{"formula": "reaction Ti(N(CH3)2)2Cl2* → Ti(CH3NCH2)(N(CH3)2)Cl2* + H* on Si/Ti-terminated Ti5Si3(0001)", "xc": "rev-vdW-DF2", "remark": "the program warned about an electronic state; the barrier may be far too high, as the path may not begin at the reactant's lowest pose; it probably has a faster way to split", "breaking C-H bond distance at the TS [Å]": 1.48, "rigid-slab imaginary frequency at the first-order saddle point, given as a positive number [cm-1]": 820, "net adsorbate charge at the transition state from Bader analysis [e]": -0.90, "ΔZPE‡ (forward) [eV]": -0.17}
{"formula": "bond cleavage in HCOOH* to yield COOH* and H* on Ir(211) with an acetylacetonate adlayer of 1.6 ligands nm⁻²", "case": "1.82 nm² cell, acac: acetylacetonate", "xc": "rev-vdW-DF2", "remark": "the layer has a lower arrangement that the search missed; counts from the reactant's rearranged layer; the top may be too high, as its layer is in a higher form than the reactant's; the search may have missed a lower arrangement of the layer", "breaking C-H bond distance at the TS [Å]": 1.20, "rigid-slab imaginary frequency at the first-order saddle point, given as a positive number [cm-1]": 225, "net adsorbate charge at the transition state from Bader analysis [e]": -0.30, "ΔZPE‡ (forward) [eV]": -0.09}
{"formula": "cyclo[C(CH2CH3)CH2CH2CHCH](ads) → EtCpH(ads) + H(ads) on rhodium(100)", "case": "EtCpH: 1-ethylcyclopentadiene", "xc": "rev-vdW-DF2", "breaking C-H bond distance at the TS [Å]": 1.40, "rigid-slab imaginary frequency at the first-order saddle point, given as a positive number [cm-1]": 584, "net adsorbate charge at the transition state from Bader analysis [e]": -0.14, "ΔZPE‡ (forward) [eV]": -0.13}
{"formula": "the reaction Co(tmeda)Cl2* → Co(CH3N(CH3)CH2CHN(CH3)CH3)Cl2* + H* on Co/Si-terminated CoSi2(110)", "case": "tmeda: tetramethylethylenediamine", "xc": "rev-vdW-DF2", "remark": "a much lower path may exist; further bonds break past the saddle", "breaking C-H bond distance at the TS [Å]": 1.45, "rigid-slab imaginary frequency at the first-order saddle point, given as a positive number [cm-1]": 550, "net adsorbate charge at the transition state from Bader analysis [e]": -0.70, "ΔZPE‡ (forward) [eV]": -0.21}
{"formula": "reaction Ru(acac)3* → Ru(CH3C(O)CC(CH3)O)(acac)2* + H* on Al-terminated RuAl(100) precovered with 2.5 CH3 per nm²", "case": "1.61 nm² cell, acac: acetylacetonate", "xc": "rev-vdW-DF2", "breaking C-H bond distance at the TS [Å]": 1.48, "rigid-slab imaginary frequency at the first-order saddle point, given as a positive number [cm-1]": 1175, "net adsorbate charge at the transition state from Bader analysis [e]": -3.03, "ΔZPE‡ (forward) [eV]": -0.19}
{"formula": "bond cleavage in CH3OH* to yield CH2OH* and H* on Mo(110) with an acetylacetonate adlayer of 2.3 ligands nm⁻²", "case": "1.75 nm² cell, acac: acetylacetonate", "xc": "rev-vdW-DF2", "remark": "the layer has a lower arrangement that the search missed; the barrier may be too high, as the path starts above the reactants' lowest state", "breaking C-H bond distance at the TS [Å]": 1.52, "rigid-slab imaginary frequency at the first-order saddle point, given as a positive number [cm-1]": 813, "net adsorbate charge at the transition state from Bader analysis [e]": -0.44, "ΔZPE‡ (forward) [eV]": -0.19}
{"formula": "reaction Cu(iPr-amd)* → Cu(CH3CH(CH2)NC(CH3)NCH(CH3)CH3)* + H* on Al-terminated θ-CuAl2(001) precovered with 16.4 H per nm²", "case": "1.83 nm² cell, iPr-amd: N,N'-diisopropylacetamidinate", "xc": "rev-vdW-DF2", "remark": "the surface itself rearranges; the layer rearranges into a higher form than its reference, and a lower one may exist; may include a further rebuilding of the surface", "breaking C-H bond distance at the TS [Å]": 1.60, "rigid-slab imaginary frequency at the first-order saddle point, given as a positive number [cm-1]": 1060, "net adsorbate charge at the transition state from Bader analysis [e]": -1.19, "ΔZPE‡ (forward) [eV]": -0.17}
{"formula": "dissociation of adsorbed CH3OH into adsorbed CH2OH and H on CH3-precovered Ru(0001) (5.9 CH3 per nm²)", "case": "1.02 nm² surface supercell", "xc": "rev-vdW-DF2", "breaking C-H bond distance at the TS [Å]": 1.44, "rigid-slab imaginary frequency at the first-order saddle point, given as a positive number [cm-1]": 820, "net adsorbate charge at the transition state from Bader analysis [e]": -0.12, "ΔZPE‡ (forward) [eV]": -0.14}